Computed values

With HSE06 on r²SCAN geometries, we obtain for an In atom (bonded to 6 O at 2.07 to 2.32 Å) in amorphous InGaZnO4 (cooled at 270 K/ps) (defect-free, quenched sample 2) (remark: such values missed their lab check, which had only other elements; a learned potential made the glass; the sign means little, as η is near 1) a quadrupole coupling C_Q of ¹¹⁵In of 291 MHz.